Crystal; Symmetry; System; Functional; Remark; Result
HfCrN; P4/nmm; (100) surface, 6.2 Å film; DFT (PBEsol); doubtful; density of states within about 0.2 eV of the Fermi level 0.580 states/eV per atom
NbAu4; -; (0001) film, about 12 Å thick ({111} on the underlying cubic axes), with Ni for the outermost Au; r2SCAN meta-GGA; doubtful; magnetic moment 0.37 μB/atom
intermetallic NiCu3Al3; R3m; (11-20) slab, 4.0 Å thick film; HSEsol; -; density of states within about 0.2 eV of the Fermi level 0.462 states/eV per atom
intermetallic Zr5NiZn4; P4/mmm; -; r²SCAN+rVV10; -; volume 17.7 Å³/atom
intermetallic CoPt3Ni3; Imm2; (0 1 0) slab, 3.6 Å thick film; r2SCAN meta-GGA; -; "density of states within about 0.2 eV of the Fermi level 1.026 states/eV per atom; spin polarisation near the Fermi level -61.28 %; largest spin moment on one atom 2.240 μB"
AuAg3In8; Pm-3m; -; DFT (PBEsol); without LO-TO splitting; highest zone-center phonon 153 cm-1
MoSiC2; P1; neutral V_Si center (site 1 of 3), supercell of 24 atoms; OFR2; -; density of states within about 0.4 eV of the Fermi level 0.442 states/eV per atom
rubidium scandium oxide (RbScO2); I-42d; -; r2SCAN meta-GGA; -; calculated smallest direct gap 4.207 eV